{"formula": "magnesium oxide", "sg": "Fm-3m, no. 225", "case": "point defect Pb_Mg, charge 0, atom: Mg with 6 O at 1.95 to 2.13 Å, 4.3 Å from the defect", "xc": "HSE06 ΔSCF on r2SCAN geometries", "remark": "such values missed their lab check, which had only other elements; the frozen core may make Mg's shifts 10 to 20% too large", "Mg 2p core-level binding energy shift from the defect-free crystal [eV]": -0.38}